DFT results

At the r²SCAN+rVV10 level, MgCa₂Cl₆ (space group C2/m) shows a volume of 25.5 Å³/atom.
At the DFT-r2SCAN level, Al₂Mg₃Ge₃P₈ (space group P-4) shows a magnetization M of 0.00 Bohr magnetons per atom.